HSE06 gives Ag<sub>2</sub>SrI<sub>4</sub> (R3m, #160) a computed E<sub>g</sub>^dir of 2.50 eV.
HSE06 predicts that BaCu<sub>2</sub>S<sub>2</sub> (C2/m, #12) has a computed E<sub>g</sub>^dir of 1.84 eV. Experimentally, BaCu2S2 (α, Pnma) has a band gap of 2.3 eV.
HSE06 predicts that HoSBr (Pmmn) (remark: 4f levels left out) has a computed E<sub>g</sub>^dir of 3.77 eV.
r2SCAN gives RaNiMn<sub>2</sub>O<sub>6</sub> (P-31m, #162) a computed E<sub>g</sub>^dir of 2.05 eV.